Computed values

r2SCAN+rVV10 run on clean Si(001)-2×1, band of the Si-H stretch of SiH bonded to three Si (one mode per cell) at the reacting site after the step Ge2H6(g) → Ge2H5* + H* (at neighbouring atoms of two dimers in one row (bare Si and bare Ge)), 2.4 nm² cell (remark: not checked against measurements; the product may have lower forms) finished: infrared intensity per cell for polarization perpendicular to the surface = 10 km/mol
r2SCAN+rVV10 run on hydroxylated (101) face of α-cristobalite SiO2 with 4.9 OH nm⁻² present as single silanols, band of the antisymmetric N-H stretch of NH2 bonded to N and Ru (one mode per cell) at the reacting site after the step O-Ru(EtCp)* + N2H4 → O-Ru(NHNH2)* + EtCpH (earlier: Ru(EtCp)(dmpd) binds at O-H and loses dmpd as Hdmpd; dmpd = 2,4-dimethylpentadienyl), cell area 1.6 nm² (remark: the product may have lower forms) finished: average bond length for the stretching mode = 1.017 Å, bond-projected interatomic force constant in Cartesian coordinates = 39.5 eV/Å²
r2SCAN ΔSCF on r2SCAN+rVV10 geometries run on clean Ge(100)-p(2×2) with buckled dimers, Cl atom (bonded to Ta; Cl-Ta 2.26 Å) of intact adsorbed TaCl5, at a coverage of 0.78/nm² (remark: its lab check passed, but had no case like this; less sure, as electrons probably drifted into a level that the hole pulls down) finished: EB(Cl 2p3/2) (adsorbate-free surface E_vac = 0, calibrated to one experimental line) = 204.32 eV
PBEsol on HSE06 geometries run on α-Al2O3 [R-3c], Ir_{Al}, charge -2, spin 1, about C3 symmetry, nucleus: Al with 6 O at 1.91 to 1.93 Å, 2.7 Å from the atom with the most spin (remark: this charge is never the stable one) finished: e²qQ/h of ²⁷Al = 1.54 MHz, Voronoi atomic spin population ρ = -0.003 electrons